Compound & Case & Theory & Remark & Result \\
\hline
Ge in place of one Ru atom 4.3 Å below the Al-terminated RuAl(100) surface & - & BEEF-vdW on rescaled rev-vdW-DF2 geometries & the same calculation in rev-vdW-DF2 missed its lab check on pure metals & substitution energy (Ge taken from solid Ge, Ru returned to solid Ru) 0.98 eV \\
Ti-substituted TaSi$_2$(10$\bar{1}$2) (Si-terminated, one Si → Ti, site depth 4.2 Å) & - & r2SCAN+rVV10 on rescaled rev-vdW-DF2 geometries & the same calculation in rev-vdW-DF2 missed its lab check on pure metals & substitution energy (Ti taken from solid Ti, Si returned to solid Si) 0.94 eV \\
substitutional molybdenum on an tantalum site in a-Ta$_{36}$Si$_{14}$N$_{50}$ & avg. over sites & RPBE on r2SCAN geometries & not checked against measurements; a learned potential made the glass; only 1 site gave a value & substitution energy (against bulk Mo and bulk Ta) 0.63 eV \\
substitutional Zn at the Al site 4.1 Å below the Al/Co-terminated CoAl(110) surface & - & RPBE on rescaled rev-vdW-DF2 geometries & the same calculation in rev-vdW-DF2 missed its lab check on pure metals & substitution energy (Zn taken from solid Zn, Al returned to solid Al) 1.21 eV \\
Sb in place of one Ru atom 2.1 Å below the Ru(0001) surface & - & rev-vdW-DF2 & this method missed its lab check on pure metals & substitution energy (Sb taken from gaseous SbH3 minus 3/2 H2, Ru returned to solid Ru) -0.46 eV; segregation energy (from the like site 4.2 Å deep, negative if this site is favored) -0.02 eV \\
As substituting for one Si atom at a depth of 0.5 Å in Si-terminated tetragonal MoSi$_2$(112) & - & RPBE on rescaled rev-vdW-DF2 geometries & the same calculation in rev-vdW-DF2 missed its lab check on pure metals & substitution energy (As taken from gaseous AsH3 minus 3/2 H2, Si returned to solid Si) -0.64 eV; segregation energy (from the like site 4.4 Å deep, negative if this site is favored) -0.97 eV \\
single O-for-W substitution in the uppermost atomic plane of W(100) & off-site relaxation of O & BEEF-vdW on rescaled rev-vdW-DF2 geometries & the same calculation in rev-vdW-DF2 missed its lab check on pure metals; metastable, as the impurity lies lower away from the site & substitution energy (O taken from gaseous H2O minus H2, W returned to solid W) -0.69 eV; segregation energy (from the like site 4.6 Å deep, negative if this site is favored) -4.37 eV \\
one B atom filling a single Si vacancy 4.9 Å beneath the Ni/Si-terminated (111) facet of NiSi & b < a < c setting & rev-vdW-DF2 & this method missed its lab check on pure metals & substitution energy (B taken from gaseous BH3 minus 3/2 H2, Si returned to solid Si) 0.26 eV \\